DFT results

BiCu$_{2}$In$_{2}$Sb in P$\bar{4}$m2 by sX-LDA (remark: doubtful: the k-mesh, or the interpolation on it, may be too coarse) → density of states within about 0.2 eV of the Fermi level 0.382 states/eV per atom
AuRuSc$_{2}$ in Fm$\bar{3}$m by r2SCAN → density of states within about 0.2 eV of the Fermi level 0.541 states/eV per atom, mean Fermi velocity 6.075 10⁵ m/s, shear modulus (Hill average) 34.18 GPa, Young's modulus (Hill average) 94.68 GPa, elastic constant C11 159.5 GPa, elastic constant C12 125.9 GPa
CoRu$_{2}$W in Pmm2 by r2SCAN → density of states within about 0.2 eV of the Fermi level 0.758 states/eV per atom
Co$_{2}$NiTi in P4/mmm by r2SCAN (remark: doubtful) → density of states within about 0.2 eV of the Fermi level 0.519 states/eV per atom, mean Fermi velocity 3.119 10⁵ m/s, spin polarisation near the Fermi level -86.71 %, largest spin moment on one atom 1.330 μB
Sn$_{2}$In$_{3}$Co$_{4}$Sb in P3m1 by vdW-DF-C09 → density of states within about 0.2 eV of the Fermi level 0.893 states/eV per atom
Sc2MnAgC in P4/mmm by HSE03 (remark: not the ground state) → density of states within about 0.2 eV of the Fermi level 0.301 states/eV per atom, spin polarisation near the Fermi level 32.34 %, largest spin moment on one atom 3.226 μB
Ni2Te in Cmcm by LDA → density of states within about 0.2 eV of the Fermi level 1.272 states/eV per atom
Pb$_{5}$Si$_{3}$Ge$_{2}$ in Cm by rMS-RPBEl → density of states within about 0.2 eV of the Fermi level 0.267 states/eV per atom
Al$_{4}$Ba in I4/mmm, (001) plane strained biaxially by -0.75% by PBEsol+D3 → density of states within about 0.2 eV of the Fermi level 0.257 states/eV per atom, energy relative to the unstrained cell 0.784 meV/atom, mean in-plane stress, positive in tension -0.780 GPa
In$_{4}$NSb$_{3}$ in I222, external pressure of 2 GPa by r2SCAN (remark: doubtful: it relaxed to a cell whose proportions differ from the given one's by over 8%) → density of states within about 0.2 eV of the Fermi level 0.391 states/eV per atom
Au5Al3 in Cmmm by HSE06 → density of states within about 0.2 eV of the Fermi level 0.196 states/eV per atom
NiCa$_{2}$N$_{2}$ in C2/m, uniaxial strain ∥ [010]: +1% by optB88-vdW → density of states within about 0.2 eV of the Fermi level 0.378 states/eV per atom
In$_{2}$Ni$_{3}$Pd$_{2}$ in C2/m, applied [100]–[010] shear of +4.5% by PBEsol → density of states within about 0.2 eV of the Fermi level 0.708 states/eV per atom, energy relative to the unstrained cell 6.051 meV/atom, shear stress 3.082 GPa
Al$_{4}$CuCo$_{2}$ in I4/mmm by LDA → density of states within about 0.2 eV of the Fermi level 0.772 states/eV per atom
AlGa$_{3}$BSb$_{5}$ in R3m by PBEsol → density of states within about 0.2 eV of the Fermi level 0.039 states/eV per atom
Ga$_{2}$Hf in Cmcm by r2SCAN (remark: doubtful) → density of states within about 0.2 eV of the Fermi level 0.471 states/eV per atom